Computed values

When the recoil ejection of SiHCl2 from the surface of Si(111) with an on-top H monolayer (one per top Si) plus an additional 5.2 HCl per nm² (COM kick to SiHCl2 along the outward normal, E_recoil = 4.954 eV, 1 Si-Si bond to slab, group's Si at depth 2.82 Å from topmost atom, A_cell = 1.15 nm², T = 0 K, one run) is calculated with r2SCAN molecular dynamics, the magnetic moment within the SiHCl2's atomic spheres (at 18.39 fs) is 0.00 μB, the magnetic moment within the SiHCl2's atomic spheres (at 35.99 fs) is 0.00 μB, the magnetic moment within the SiHCl2's atomic spheres (at 57.99 fs) is 0.00 μB, the magnetic moment within the SiHCl2's atomic spheres (at 86.59 fs) is 0.00 μB, the magnetic moment within the SiHCl2's atomic spheres (at 126.19 fs) is 0.00 μB and the magnetic moment within the SiHCl2's atomic spheres (at 220.79 fs) is 0.47 μB.